| compound | system | method | ²⁵Mg quadrupolar coupling constant C_Q [MHz] | ∫(ρ↑ − ρ↓) dV over the atom's Voronoi cell [electrons] |
|---|---|---|---|---|
| magnesium oxide | O-site S (S_O), charge +1, spin 1/2, about D2h symmetry, nucleus: Mg with 6 O at 2.10 to 2.11 Å, 3.63 Å from the atom with the most spin, mean of 4 alike | PBEsol on HSE06 geometries | -0.26 | -0.001 |